Computed values

PBEsol predicts that Mg7ZnSe8 [Cmmm] has an incompressibility of 67 GPa.
Experiment gives FeSi (P213) a formation enthalpy of -19 kcal/mol (298 K). revPBE predicts that epsilon-FeSi [P213] (remark: doubtful: it includes the strain energy of another functional's geometry) has an E_f of -0.47 eV atom⁻¹.
In the lab, InP (F-43m) shows a bulk modulus of 72.5 GPa. PBE predicts that InP [P-6m2] has an incompressibility of 63 GPa.
TPSS gives Cd2Ta2O7 [Fd-3m] (remark: doubtful: it includes the strain energy of another functional's geometry) an E_f of -2.24 eV atom⁻¹.